First-principles data

Formula	Symmetry	System	Functional	Remark	Result
gas-phase ion-pair formation e⁻ + SnF4(NHMe2) → SnF3(NHMe2)⁺ + F⁻ + e⁻	-	-	PBE0-D3(BJ)//ωB97X-D3(BJ)	not checked against measurements	thermochemical onset at 0 K 8.78 eV
pseudomorphic V on Fe(100)	-	-	RPBE	the same calculation in r2SCAN+rVV10 missed its lab check on wetting	film growth energy per atom for ML 1 with unstrained bulk metal as the reference (negative sign = wetting) -0.02 eV; incremental formation energy per atom of layer 2 vs. unstrained bulk metal 0.01 eV; incremental formation energy per atom of layer 3 vs. unstrained bulk metal -0.05 eV; γ(1 ML/substrate) − γ(bare substrate), with μ$_{metal}$ = E$_{bulk}$ -0.05 J/m2; adsorption energy per atom of the first monolayer, free-atom reference (positive = exothermic) 4.86 eV; first-monolayer subsurface energy relative to the surface overlayer, per atom (negative if burial is favoured) -0.16 eV
gas-phase dissociative ionization e⁻ + SiHMe2Cl → SiHMeCl + CH3⁺ + 2 e⁻	-	-	r²SCAN-D4//ωB97X-D3(BJ)	not checked against measurements	thermochemical onset at 0 K 13.76 eV
MgO	Fm-3m	in tension along [100], other stresses relaxed	PBEsol	-	true tensile stress at 1% strain 2.40 GPa; true tensile stress at 2.5% strain 5.47 GPa; true tensile stress at 5% strain 9.41 GPa; true tensile stress at 7.5% strain 12.2 GPa; true tensile stress at 10% strain 14.0 GPa
Li2IrIn	F-43m	-	r²SCAN	not checked against measurements	open-sheet share of the Fermi surface area 53 %; closed hole pockets, proportion of FS area 37 %; contribution of closed electron sheets to the total Fermi surface area 11 %
aqueous [Pb(C2H7NO)(H2O)4]²⁺	-	distorted pentagonal pyramidal, singlet, ligand bound by 1 alcohol OH and 1 amine N, protonated at coordinated alcohol O; ligand, in any protonation state: ethanolamine	ωB97M-V/SMD//B3LYP-D4 with no outer waters	-	IAO net charge q(Pb) 1.27 e; intrinsic atomic orbital charge on the ethanolamine ligand 0.35 e; IAO group charge averaged over the water ligands 0.09 e; most positive IAO partial charge among the hydrogen atoms 0.424 e
tetragonal Al$_{2}$Cu	I4/mcm, No. 140	Au$_\text{Al}$	r²SCAN	not checked against measurements	solution energy of Au relative to bulk Au and bulk Al 0.14 eV
bare W(110) slab	-	reaction Mo(C6H6)2 → C12H11Mo* + H* (by C-H scission) at a full inhibitor layer of (dimethylamino)trimethylsilane (bound by SiMe3(NMe2) → SiC5H14N* + ½ H2; 2.0 per nm²), lateral cell area: 1.48 nm²	rev-vdW-DF2//r²SCAN+rVV10	not checked against measurements; a structure isn't fully relaxed; no path to this product was searched; the inhibitors move aside, over an unknown barrier	reaction energy from the separated reactants to the adsorbed products -1.52 eV
rock salt GaN with Be on 2.08% of the cation sites and O on 2.08% of the anion sites	-	stress-free, one quasi-random Ga47BeN47O cell	r²SCAN+rVV10	this method missed its lab check	energy referenced to the wurtzite polymorph 877.5 meV per formula unit
(CH$_{3}$)$_{3}$CNH$_{2}$ adsorbed on the Al-terminated Al$_{3}$Ta(110) surface	-	-	rev-vdW-DF2	-	adsorption-induced change in zero-point energy 0.06 eV; total net Bader charge summed over the adsorbate atoms -0.10 e; ΔWF on adsorption, 1.4 nm² per adsorbate -0.81 eV; upper end of the adsorbate's harmonic vibrational spectrum 3329 1/cm
transformation of HOCl plus GeH$_{2}$(SiH$_{3}$)$_{2}$ into HCl plus GeH$_{2}$(SiH$_{3}$)(OSiH$_{3}$) under aqueous conditions	-	in pure water, 1 M undissociated molecules, continuum solvation only	LC-ωPBE-D3(BJ)/SMD//B3LYP-D4	checked against only a few measurements	ΔG$_{rxn}$ at 25 °C -330.9 kJ/mol
gaseous Co(CO)2(NO)(OH2)	-	name: aquadicarbonyl(nitrosyl)cobalt	ωB97X-D3(BJ)	-	∠C–Co–O 99 °; ∠N–Co–O 111 °
an adatom of Sn on free-standing monolayer 2H-WS2	-	-	HSE06	not checked against measurements	formation enthalpy of the neutral defect relative to α-Sn 2.55 eV
gas-phase reaction Mo(NEt2)6 → Mo(NHEt)(NEt2)5 + C2H4	-	-	ωB97M-V//PBE0-D3(BJ)	not checked against measurements; a species has a lower, rearranged form	enthalpy of reaction at 298 K 41.3 kJ/mol; ΔG$_{r}$ at 298 K and 1 bar -15 kJ/mol; ΔG$_{r}$ at 500 K and 1 bar -54 kJ/mol; ΔG$_{r}$ at 700 K and 1 bar -91 kJ/mol
amorphous SiBCN with 8% H (modelled as Si28B24N54C8H10)	-	one Ar atom, at one cell's bottleneck, in a ring of 4 Si, 3 B and 7 N atoms, centred 1.73 Å from the nearest atom of the undisturbed glass, closest contact Ar to H 2.07 Å, at the transition state	r²SCAN+rVV10	the glass is a bond-switching model	guest harm. vib. freq. (highest, glass fixed) 390 1/cm; 2nd largest harmonic wavenumber of the guest species with the host immobilized 260 1/cm
MeNHNH2 adsorbed on bare Cu(111)	-	non-dissociative adsorption, θ = 1.14 nm⁻²	rev-vdW-DF2	the same calculation in r2SCAN+rVV10 missed its lab check	adsorption energy E$_{ads}$ (negative = exothermic) -0.92 eV